compound & symmetry & case & method & remark & result \\
\hline
H4NI & P4/nmm, tetragonal & 2D slab, 1 ML & HISS & - & EA 1.96 eV \\
Al7As4Sb3 & Cm, monoclinic & neutral arsenic antisite on the antimony site (As_Sb) (site 3 of 3), vs. pure elements, 28 atoms/cell & rSCAN & doubtful: it includes the strain energy of another functional's geometry & defect formation enthalpy ΔHf -0.74 eV \\
Pd7Cu2 & P-31m, trigonal & neutral missing palladium atom (V_Pd) (next to 6 Cu and 6 Pd), 27-atom supercell & PBEsol & - & electronic density of states near the Fermi level (within about 0.4 eV) 1.265 states/eV per atom \\
CrZr2TaC4 & Cmmm, orthorhombic & - & HSE06 & - & electronic density of states near the Fermi level (within about 0.4 eV) 0.134 states/eV per atom; electron spin polarization in an energy window around EF 21.28 %; max. atomic spin moment ms 2.687 μB \\
Sc5In4Ga & P4/mmm & - & SevenNet-0 (machine-learned potential) & - & ΔEf -0.52 eV/atom \\
Hf3ZrC2Sn2(11-20) surface & P3m1, trigonal & 8.3 Å thick & PBEsol & - & WF 3.68 eV \\
Cs2Rh2NiS4 & - & (110) film, about 8 Å thick (on the ordered crystal's own axes), with Se for the outermost S & BEEF-vdW & - & net spin moment 0.08 Bohr magnetons per atom \\
BaOsF6(11-20) surface & R-3, rhombohedral & 11.2 Å thick & PBEsol & - & net spin moment 0.25 Bohr magnetons per atom \\
Al2BP3 & - & thin (100)-oriented layer, approximately 7 Å thick, indexed in the ordered unit cell, with Sb on the outermost P sites & PBEsol & - & mean NN distance 2.129 Å; z_max − z_min of the atomic positions 6.952 Å; substituent–host NN distance in the slab 2.222 Å \\
Ti3SiC & Pnma, orthorhombic & - & PBEsol & - & theoretical VBM–CBM gap 0.00 eV \\
Sr2AsCl & R-3m, rhombohedral & - & PBEsol & - & ΘD (elastic) 232.4 K \\
Ti8Al2C3NO2 & Cm, monoclinic & - & HSE06 & doubtful: it includes the strain energy of another functional's geometry & alloy formation enthalpy from the P-6m2 parent compounds Ti4AlC2O and Ti4AlN2O -18.33 meV/atom \\
Ca4Pt2Pd & R-3m, rhombohedral & - & r2SCAN+SOC & - & ΔEf -0.80 eV/atom \\
SrScCuTe3(110) surface & Cmcm, orthorhombic & 8.0 Å thick & HSE06 & - & mean NN distance 2.721 Å; film thickness (nucleus to nucleus) 7.058 Å; minimum nearest-neighbour distance 2.528 Å \\
Rb2ReI6 & Fm-3m, cubic & - & SevenNet-l3i5+D3(BJ) (machine-learned potential) & not the ground state & cell volume per atom 38.6 A^3/atom \\
Mn2Fe5(100) surface & P-1, triclinic & 8.7 Å thick & PBEsol & - & theoretical VBM–CBM gap 0.00 eV \\
Si8CGe7 & Pm, monoclinic & gallium incorporated on the silicon sublattice (Ga_Si) (site 4 of 8), Ga doping level: 6.25% & HSE06 & - & electronic density of states near the Fermi level (within about 0.4 eV) 0.106 states/eV per atom \\
LaPdGeP & P4/nmm, tetragonal & - & r2SCAN+SOC & doubtful: it includes the strain energy of another functional's geometry & ΔEf -1.08 eV/atom \\
CaLaAl2Si2 & P-3m1, trigonal & zirconium incorporated on the calcium sublattice (Zr_Ca), substitution level 1/4 & LDA+SOC & - & substitution energy -0.08 eV \\
CsCl-type CaPd & Pm-3m, cubic & - & r2SCAN & - & electronic density of states near the Fermi level (within about 0.4 eV) 0.344 states/eV per atom \\
PaO2(110) surface & Fm-3m, cubic & 9.5 Å thick & r2SCAN-L & doubtful: it includes the strain energy of another functional's geometry & specific surface energy 1.49 J/m² \\
Cs2PdTe2 & Immm & (100) surface, 6.1 Å film & PBEsol & - & specific surface energy 0.49 J/m² \\
YAgSSe & P21 & - & HSE06 & - & minimum nearest-neighbour distance 2.627 Å \\
Rh3Ni3Cu2Al8 & P4/mmm, tetragonal & neutral nickel antisite on the copper site (Ni_Cu), vs. pure elements, 32 atoms/cell & AM05 & doubtful: it includes the strain energy of another functional's geometry & defect formation enthalpy ΔHf -0.86 eV \\